Simulation summary

crystal	space group	method	result
Bi<sub>2</sub>K<sub>5</sub>F<sub>12</sub>	C2/m	r²SCAN	V<sub>zz</sub> at the Bi nucleus 15.6 ×10²¹ V/m²; quadrupole asymmetry parameter for bismuth 0.78; magnitude of C<sub>Q</sub>(Bi) 160 MHz; highest-frequency Bi NQR line 25.2 MHz
BaNi2P4	Fddd	r²SCAN	V<sub>zz</sub> at the Ba nucleus 5.66 ×10²¹ V/m²; quadrupole asymmetry parameter for barium 0.53; magnitude of C<sub>Q</sub>(Ba) 32.3 MHz; highest-frequency Ba NQR line 16.9 MHz; V<sub>zz</sub> at the Ni nucleus -1.85 ×10²¹ V/m²; quadrupole asymmetry parameter for nickel 0.22
MgLiPS<sub>4</sub>	I-4	r²SCAN	V<sub>zz</sub> at the Li nucleus 0.055 ×10²¹ V/m²; quadrupole asymmetry parameter for lithium 0.00; magnitude of C<sub>Q</sub>(Li) 0.053 MHz; highest-frequency Li NQR line 0.027 MHz; V<sub>zz</sub> at the Mg nucleus 1.04 ×10²¹ V/m²; quadrupole asymmetry parameter for magnesium 0.00
Ga<sub>3</sub>La<sub>2</sub>Ca	P4/mmm	r²SCAN	V<sub>zz</sub> at the Ca nucleus 0.18 ×10²¹ V/m²; quadrupole asymmetry parameter for calcium 0.00; magnitude of C<sub>Q</sub>(Ca) 0.177 MHz; highest-frequency Ca NQR line 0.038 MHz; V<sub>zz</sub> at the La nucleus -3.18 ×10²¹ V/m²; quadrupole asymmetry parameter for lanthanum 0.00
RhLaNaH<sub>5</sub>	P4/nmm	r²SCAN	V<sub>zz</sub> at the Na nucleus 0.37 ×10²¹ V/m²; quadrupole asymmetry parameter for sodium 0.00; magnitude of C<sub>Q</sub>(Na) 0.941 MHz; highest-frequency Na NQR line 0.470 MHz; V<sub>zz</sub> at the La nucleus -3.48 ×10²¹ V/m²; quadrupole asymmetry parameter for lanthanum 0.00
InPtIrZr	I-4m2	r²SCAN	V<sub>zz</sub> at the Zr nucleus -2.37 ×10²¹ V/m²; quadrupole asymmetry parameter for zirconium 0.00; magnitude of C<sub>Q</sub>(Zr) 10.1 MHz; highest-frequency Zr NQR line 3.03 MHz; V<sub>zz</sub> at the In nucleus 4.32 ×10²¹ V/m²; quadrupole asymmetry parameter for indium 0.00
Na3La2NpSe6	C2/m	r2SCAN+rVV10	V<sub>zz</sub> at the La nucleus 3.61 ×10²¹ V/m²; quadrupole asymmetry parameter for lanthanum 0.04; magnitude of C<sub>Q</sub>(La) 18.0 MHz; highest-frequency La NQR line 3.85 MHz
RbNiScF6	Imma	r2SCAN+U	V<sub>zz</sub> at the Rb nucleus -2.15 ×10²¹ V/m²; quadrupole asymmetry parameter for rubidium 0.19; magnitude of C<sub>Q</sub>(Rb) 6.93 MHz; highest-frequency Rb NQR line 3.49 MHz; V<sub>zz</sub> at the Ni nucleus -3.83 ×10²¹ V/m²; quadrupole asymmetry parameter for nickel 0.05
Au2KRbTe2	P-3m1, #164	r2SCAN+rVV10	V<sub>zz</sub> at the Rb nucleus -1.81 ×10²¹ V/m²; quadrupole asymmetry parameter for rubidium 0.00; magnitude of C<sub>Q</sub>(Rb) 5.84 MHz; highest-frequency Rb NQR line 2.92 MHz; V<sub>zz</sub> at the K nucleus -0.30 ×10²¹ V/m²; quadrupole asymmetry parameter for potassium 0.00
AlGaZnTa	I-4m2	r²SCAN	V<sub>zz</sub> at the Ta nucleus -11.0 ×10²¹ V/m²; quadrupole asymmetry parameter for tantalum 0.00; magnitude of C<sub>Q</sub>(Ta) 845 MHz; highest-frequency Ta NQR line 181 MHz; V<sub>zz</sub> at the Zn nucleus -4.16 ×10²¹ V/m²; quadrupole asymmetry parameter for zinc 0.00
AlAuCuZr	P-6m2	r²SCAN	V<sub>zz</sub> at the Cu nucleus 0.40 ×10²¹ V/m²; quadrupole asymmetry parameter for copper 0.00; magnitude of C<sub>Q</sub>(Cu) 2.13 MHz; highest-frequency Cu NQR line 1.07 MHz; V<sub>zz</sub> at the Al nucleus 2.61 ×10²¹ V/m²; quadrupole asymmetry parameter for aluminum 0.00
Al<sub>3</sub>ZnLa<sub>3</sub>	C2/m	r²SCAN	V<sub>zz</sub> at the Zn nucleus 2.93 ×10²¹ V/m²; quadrupole asymmetry parameter for zinc 0.58; magnitude of C<sub>Q</sub>(Zn) 8.65 MHz; highest-frequency Zn NQR line 2.45 MHz
InNi<sub>8</sub>Zr<sub>3</sub>	R3m	r²SCAN	V<sub>zz</sub> at the In nucleus 1.08 ×10²¹ V/m²; quadrupole asymmetry parameter for indium 0.00; magnitude of C<sub>Q</sub>(In) 20.2 MHz; highest-frequency In NQR line 3.37 MHz
C8H7N3OS	P21/c	r2SCAN+rVV10	V<sub>zz</sub> at the O nucleus -13.4 ×10²¹ V/m²; quadrupole asymmetry parameter for oxygen 0.36; magnitude of C<sub>Q</sub>(O) 8.29 MHz; highest-frequency O NQR line 2.43 MHz; V<sub>zz</sub> at the S nucleus 20.7 ×10²¹ V/m²; quadrupole asymmetry parameter for sulfur 0.97
Y<sub>2</sub>SrH<sub>8</sub>	Immm	r²SCAN	V<sub>zz</sub> at the Sr nucleus -2.04 ×10²¹ V/m²; quadrupole asymmetry parameter for strontium 0.74; magnitude of C<sub>Q</sub>(Sr) 15.0 MHz; highest-frequency Sr NQR line 2.39 MHz; V<sub>zz</sub> at the Y nucleus -3.73 ×10²¹ V/m²; quadrupole asymmetry parameter for yttrium 0.20
Au<sub>6</sub>Ca<sub>2</sub>Ba	Immm	r²SCAN	V<sub>zz</sub> at the Ba nucleus 5.31 ×10²¹ V/m²; quadrupole asymmetry parameter for barium 0.94; magnitude of C<sub>Q</sub>(Ba) 30.3 MHz; highest-frequency Ba NQR line 17.2 MHz; V<sub>zz</sub> at the Ca nucleus 0.73 ×10²¹ V/m²; quadrupole asymmetry parameter for calcium 0.66
YTl<sub>3</sub>Sb<sub>2</sub>Se<sub>6</sub>	C2/m	r2SCAN+rVV10	V<sub>zz</sub> at the Y nucleus 1.70 ×10²¹ V/m²; quadrupole asymmetry parameter for yttrium 0.27; V<sub>zz</sub> at the Sb nucleus -1.73 ×10²¹ V/m²; quadrupole asymmetry parameter for antimony 0.09; magnitude of C<sub>Q</sub>(Sb) 22.7 MHz; highest-frequency Sb NQR line 6.80 MHz
NpSc<sub>2</sub>AuO<sub>8</sub>	C2/m	r²SCAN	V<sub>zz</sub> at the Sc nucleus -3.09 ×10²¹ V/m²; quadrupole asymmetry parameter for scandium 0.44; magnitude of C<sub>Q</sub>(Sc) 16.4 MHz; highest-frequency Sc NQR line 3.45 MHz
MnNi4Sb	C2/m	r²SCAN	V<sub>zz</sub> at the Mn nucleus 3.46 ×10²¹ V/m²; quadrupole asymmetry parameter for manganese 0.56; magnitude of C<sub>Q</sub>(Mn) 27.6 MHz; highest-frequency Mn NQR line 7.85 MHz; V<sub>zz</sub> at the Sb nucleus -4.61 ×10²¹ V/m²; quadrupole asymmetry parameter for antimony 0.71
AgZr<sub>6</sub>As<sub>2</sub>	P-62m	r²SCAN	V<sub>zz</sub> at the Ag nucleus 6.30 ×10²¹ V/m²; quadrupole asymmetry parameter for silver 0.00; V<sub>zz</sub> at the As nucleus 1.74 ×10²¹ V/m²; quadrupole asymmetry parameter for arsenic 0.00; magnitude of C<sub>Q</sub>(As) 13.1 MHz; highest-frequency As NQR line 6.54 MHz
Cu<sub>4</sub>PaSi<sub>3</sub>	P4/mmm	r²SCAN	V<sub>zz</sub> at the Cu nucleus -1.66 ×10²¹ V/m²; quadrupole asymmetry parameter for copper 0.44; magnitude of C<sub>Q</sub>(Cu) 8.84 MHz; highest-frequency Cu NQR line 4.56 MHz
IrRh<sub>2</sub>O<sub>6</sub>	P4<sub>2</sub>/mnm	r²SCAN	V<sub>zz</sub> at the Rh nucleus -4.05 ×10²¹ V/m²; quadrupole asymmetry parameter for rhodium 0.82
PdMg<sub>3</sub>Y<sub>3</sub>Si<sub>2</sub>	P-62m	r²SCAN	V<sub>zz</sub> at the Y nucleus -2.68 ×10²¹ V/m²; quadrupole asymmetry parameter for yttrium 0.06; V<sub>zz</sub> at the Mg nucleus 0.90 ×10²¹ V/m²; quadrupole asymmetry parameter for magnesium 0.80; magnitude of C<sub>Q</sub>(Mg) 4.35 MHz; highest-frequency Mg NQR line 1.19 MHz
InPd<sub>3</sub>Sr<sub>2</sub>As<sub>4</sub>	P-4m2	r²SCAN	V<sub>zz</sub> at the Sr nucleus 1.71 ×10²¹ V/m²; quadrupole asymmetry parameter for strontium 0.77; magnitude of C<sub>Q</sub>(Sr) 12.6 MHz; highest-frequency Sr NQR line 2.00 MHz; V<sub>zz</sub> at the In nucleus -2.47 ×10²¹ V/m²; quadrupole asymmetry parameter for indium 0.00